Simulation summary

r2SCAN predicts that Ti₅IrGa₂ (I4/mmm) has a formation energy of -0.5 eV/atom. SevenNet-l3i5 (machine-learned potential) gives Cu₂AlGaO₄ (Imm2) a volume of 11 Å³/atom. HSE06 predicts that the (11-20) surface of CsCdTlCl6 (P312) (10.2 Å film) has an electron affinity of 4.8 eV. rVV10 gives a 2D sheet of PtSSe (P-3m1) (1L nanosheet) a calculated band gap of 1.4 eV.